Simulation summary

Compound, Space group, Case, Method, Remark, Result, experiment
AgBr3, R-3m, -, HSE06, -, average volume per atom 32.8 A^3/atom, -
Au2ZrSr, P4/mmm, -, HSE06, -, Debye temperature from elastic wave velocities 195.7 K, -
BiGaO3, Pcca, -2.4% uniaxial strain along [001], TASK, -, calculated energy gap 3.31 eV, -
PdNiCuGa, I-4m2, -, MACE-MPA-0 (machine-learned potential), -, average volume per atom 13.0 A^3/atom, -
Ga4HgZnPd2La2, C222, -, LDA, doubtful: it includes the strain energy of another functional's geometry, enthalpy of formation -0.64 eV/atom, -
Cu2BaO3, Cmmm, -, PBEsol, without LO-TO splitting, highest optical phonon frequency at Γ 613 cm⁻¹, -
AlIn3N2Sb2, Pm, -, PBEsol, -, enthalpy of formation -0.15 eV/atom, -
Ta2ZnO6, P4_2/mnm, [001] axis strained uniaxially by +1.5%, PBEsol, -, strain energy 2.103 meV per atom; applied uniaxial stress (σ > 0 for tension) 3.909 GPa, -
HfOTe, P4/nmm, -, HSE06, -, calculated energy gap 1.60 eV, -
B3 MgS, -, -, PET-OMat-S (machine-learned potential), -, highest zone-center phonon frequency of the computed cell 330.4 cm⁻¹, -
TiHf4S6Se4, P3m1, [1-100] axis strained uniaxially by -0.5%, rVV10, -, strain energy 0.182 meV per atom; applied uniaxial stress (σ > 0 for tension) -0.629 GPa, -
CdHg2ZnTeS3, Amm2, +4.5% shear strain between [010] and [001], r2SCAN, -, frequency of the lowest Γ-point optical mode (negative values denote imaginary frequencies) 21.27 cm⁻¹, -
SiSe2, Pa-3, -, r2SCAN, -, crystal density 5.281 g/cm3; mean nearest-neighbour distance 2.521 Å; cell parameter a 6.162 Å; mean distance between the silicon site and the 6 closest atoms 2.521 Å, SiSe2 (Ibam): density 3.65 g/cm³
beta-Sn, I4_1/amd, -, HSE06, without LO-TO splitting, highest optical phonon frequency at Γ 127 cm⁻¹, "highest zone-centre phonon 126.6 cm⁻¹ (β-Sn, Γ5 mode, zero-pressure value of fit to pressure data, Raman spectroscopy)"
Al2RuTi, Fm-3m, -, LDA, -, density of states within about 0.2 eV of the Fermi energy 1.317 states/eV per atom; avg. Fermi velocity vF 2.165 10⁵ m/s; maximum atom-resolved spin moment 0.000 μ_B, -
MgYCuAsP, Cm, -, r2SCAN+D3(BJ)-ATM, -, enthalpy of formation -1.04 eV/atom, -
SrCu2SiS4, I-42m, +1.2% biaxial strain in the (001) plane, SevenNet-0 (machine-learned potential), without LO-TO splitting, highest optical phonon frequency at Γ 461 cm⁻¹, -
Pt4Au, R-3m, -, OFR2, -, density of states within about 0.2 eV of the Fermi energy 1.446 states/eV per atom, -
CaCu2SiS3Se, Cm, -, PET-MAD-S 1.6+D3(BJ) (machine-learned potential), -, enthalpy of formation -1.01 eV/atom, -
B33 TiNi, Cmcm, biaxially strained by -1.5% in the (001) plane, HSE06, -, calculated energy gap 0.00 eV, "unstrained TiNi (austenite, Pm-3m): band gap 0 eV (metallic, no gap)"
Pd2CuV, I-4m2, -, PBEsol, -, average volume per atom 13.4 A^3/atom, -
CoIrZrMg, F-43m, -, WC, without LO-TO splitting, highest optical phonon frequency at Γ 313 cm⁻¹, -
PbSn2Ba3O9, P-3m1, -, PBEsol, -, average volume per atom 14.5 A^3/atom, -
AlBiF6, R-3, under 12 GPa, HSE06, -, calculated minimum vertical band gap 6.905 eV, -